Simulation summary

Within r²SCAN-D4//ωB97X-D3(BJ), the gas-phase dissociative electron attachment e⁻ + SiMe(OEt)2 → Si(OEt)2 + CH3⁻ (remark: not checked against measurements) is found to have a thermochemical threshold energy at 0 K of 1.93 eV.
the gas-phase electron-impact dissociative ionization MoHCl$_3$ + e⁻ → Cl⁺ + MoHCl$_2$ + 2e⁻ was studied in PBE0-D3(BJ)//ωB97X-D3(BJ) (remark: not checked against measurements), where its thermochemical threshold energy at 0 K equals 16.85 eV.
Within r²SCAN-D4//ωB97X-D3(BJ), the gas-phase dissociative electron attachment e⁻ + In(dmp) → In⁻ + dmp (dmp: 3-dimethylaminopropyl) (remark: not checked against measurements; an atom's spin-orbit lowering may be too small) is found to have a thermochemical threshold energy at 0 K of 1.85 eV.
Within ωB97M-V//ωB97X-D3(BJ), the gas-phase electron-impact dissociative ionization RuF$_2$ + e⁻ → F⁺ + RuF + 2e⁻ (remark: not checked against measurements) is found to have a thermochemical threshold energy at 0 K of 22.47 eV.
the gas-phase electron-impact dissociative ionization WH$_2$F$_4$ + e⁻ → H⁺ + WHF$_4$ + 2e⁻ was studied in r²SCAN-D4//ωB97X-D3(BJ) (remark: not checked against measurements), where its thermochemical threshold energy at 0 K equals 15.86 eV.
Within ωB97M-V//ωB97X-D3(BJ), the gas-phase dissociative electron attachment e⁻ + EtCOMe → CH3CH2C(O)CH2⁻ + H (parent molecule: 2-butanone) (remark: not checked against measurements) is found to have a thermochemical threshold energy at 0 K of 2.36 eV.
Within B2GP-PLYP-D3(BJ)//ωB97X-D3(BJ), the gas-phase ion-pair process e⁻ + Sb(SH)$_2$ → Sb(SH)⁺ + SH⁻ + e⁻ (remark: not checked against measurements) is found to have a thermochemical threshold energy at 0 K of 8.06 eV.
Within ωB97M-V//ωB97X-D3(BJ), the gas-phase ion-pair formation e⁻ + SiF2(OiPr) → SiF2⁻ + OiPr⁺ (rearranged) + e⁻ (remark: not checked against measurements) is found to have a thermochemical threshold energy at 0 K of 8.07 eV.
Within B2GP-PLYP-D3(BJ)//ωB97X-D3(BJ), the gas-phase dissociative ionization e⁻ + GaHFCl → GaHCl + F⁺ + 2 e⁻ (remark: not checked against measurements) is found to have a thermochemical threshold energy at 0 K of 22.82 eV.
Within ωB97M-V//ωB97X-D3(BJ), the gas-phase dissociative ionization e⁻ + nPrSH → CH2CH2SH + CH3⁺ + 2 e⁻ (parent molecule: 1-propanethiol) (remark: not checked against measurements) is found to have a thermochemical threshold energy at 0 K of 13.50 eV.
the gas-phase dissociative ionization e⁻ + GaH3 → GaH2 + H⁺ + 2 e⁻ was studied in CCSD(T)//ωB97X-D3(BJ) (remark: not checked against measurements), where its thermochemical threshold energy at 0 K equals 17.04 eV.
the gas-phase ion-pair formation e⁻ + InH3(py) → InH2(py)⁺ + H⁻ + e⁻ (py: pyridine) was studied in ωB97M-V//ωB97X-D3(BJ) (remark: not checked against measurements), where its thermochemical threshold energy at 0 K equals 7.58 eV.
Within B2GP-PLYP-D3(BJ)//ωB97X-D3(BJ), the gas-phase dissociative ionization e⁻ + BCl2(dmae) → BCl2⁺ + dmae + 2 e⁻ (dmae: 2-dimethylaminoethoxo) (remark: not checked against measurements) is found to have a thermochemical threshold energy at 0 K of 13.71 eV.
Within PBE0-D3(BJ)//ωB97X-D3(BJ), gas-phase InH$_2$⁺ production via e⁻ + InH$_2$(NiPr$_2$) → InH$_2$⁺ + NiPr$_2$ + 2e⁻ (remark: not checked against measurements) is found to have a thermochemical threshold energy at 0 K of 9.23 eV.
the gas-phase ion-pair formation e⁻ + Ag(dmae) → Ag⁻ + dmae⁺ (rearranged) + e⁻ (dmae: 2-dimethylaminoethoxo) was studied in PBE0-D3(BJ)//ωB97X-D3(BJ) (remark: not checked against measurements), where its thermochemical threshold energy at 0 K equals 5.82 eV.
the appearance of Se⁺ from gas-phase SeBr under electron impact (co-products: Br + 2 e⁻) was studied in CCSD(T)//ωB97X-D3(BJ) (remark: not checked against measurements), where its thermochemical threshold energy at 0 K equals 11.80 eV.
the gas-phase ion-pair formation e⁻ + SiI(OMe) → Si(OMe)⁺ + I⁻ + e⁻ was studied in PBE0-D3(BJ)//ωB97X-D3(BJ) (remark: not checked against measurements), where its thermochemical threshold energy at 0 K equals 6.57 eV.
Within CCSD(T)//ωB97X-D3(BJ), the gas-phase dissociative electron attachment e⁻ + Ga(NH3) → Ga⁻ + NH3 (remark: not checked against measurements; an atom's spin-orbit lowering may be too small) is found to have a thermochemical threshold energy at 0 K of 0.06 eV.
Within PBE0-D3(BJ)//ωB97X-D3(BJ), the gas-phase dissociative ionization e⁻ + C3F8 → n-C3F7⁺ + F + 2 e⁻ (parent molecule: octafluoropropane) is found to have a thermochemical threshold energy at 0 K of 14.30 eV.
the gas-phase dissociative electron attachment e⁻ + TiCl2I → TiClI⁻ + Cl was studied in PBE0-D3(BJ)//ωB97X-D3(BJ) (remark: not checked against measurements; a ground state's spin is unsure), where its thermochemical threshold energy at 0 K equals 2.87 eV.
dissociative electron capture by gaseous ReS$_2$ to give ReS⁻ and atomic sulfur was studied in CCSD(T)//ωB97X-D3(BJ) (remark: not checked against measurements; some of this molecule's thresholds have a large triples correction), where its thermochemical threshold energy at 0 K equals 2.92 eV.
dissociative attachment of a free electron to an isolated InI molecule to form In⁻ and I was studied in ωB97M-V//ωB97X-D3(BJ) (remark: not checked against measurements; an atom's spin-orbit lowering may be too small), where its thermochemical threshold energy at 0 K equals 2.87 eV.
Within CCSD(T)//ωB97X-D3(BJ), the electron-induced fragmentation of gas-phase ScF into F⁺, a neutral scandium atom and 2 outgoing electrons (remark: not checked against measurements) is found to have a thermochemical threshold energy at 0 K of 23.60 eV.
Within CCSD(T)//ωB97X-D3(BJ), the gas-phase dissociative electron attachment e⁻ + CH2=NH → HCNH + H⁻ (parent molecule: methanimine) (remark: not checked against measurements) is found to have a thermochemical threshold energy at 0 K of 3.34 eV.
the gas-phase dissociative ionization e⁻ + AlF3(NCMe) → AlF3 + MeCN⁺ + 2 e⁻ (NCMe: acetonitrile) was studied in ωB97M-V//ωB97X-D3(BJ) (remark: not checked against measurements), where its thermochemical threshold energy at 0 K equals 13.20 eV.
Within ωB97M-V//ωB97X-D3(BJ), the electron-induced fragmentation of gas-phase ScCl into Cl⁺, a neutral scandium atom and 2 outgoing electrons (remark: not checked against measurements; a ground state's spin is unsure; spin-contaminated) is found to have a thermochemical threshold energy at 0 K of 17.51 eV.
Within PBE0-D3(BJ)//ωB97X-D3(BJ), the gas-phase dissociative electron attachment e⁻ + B(O)Me → BO⁻ + CH3 (remark: not checked against measurements) is found to have a thermochemical threshold energy at 0 K of 2.46 eV.
the gas-phase dissociative ionization e⁻ + SnH2(CO) → SnH(CO)⁺ + H + 2 e⁻ was studied in r²SCAN-D4//ωB97X-D3(BJ) (remark: not checked against measurements), where its thermochemical threshold energy at 0 K equals 9.80 eV.
Within CCSD(T)//ωB97X-D3(BJ), the process e⁻ + TaF(OH) → TaF + OH⁻ (dissociative attachment, gas phase) (remark: not checked against measurements; a ground state's spin is unsure; spin-contaminated) is found to have a thermochemical threshold energy at 0 K of 3.61 eV.
the gas-phase electron-impact dissociative ionization SnHF + e⁻ → H⁺ + SnF + 2e⁻ was studied in CCSD(T)//ωB97X-D3(BJ) (remark: not checked against measurements), where its thermochemical threshold energy at 0 K equals 16.16 eV.
the gas-phase dissociative ionization e⁻ + ZrMeCl2 → ZrMeCl + Cl⁺ + 2 e⁻ was studied in B2GP-PLYP-D3(BJ)//ωB97X-D3(BJ) (remark: not checked against measurements; a ground state's spin is unsure), where its thermochemical threshold energy at 0 K equals 18.31 eV.
Within CCSD(T)//ωB97X-D3(BJ), the gas-phase dissociative ionization e⁻ + InCl(NMe3) → In(NMe3)⁺ + Cl + 2 e⁻ (remark: not checked against measurements) is found to have a thermochemical threshold energy at 0 K of 9.30 eV.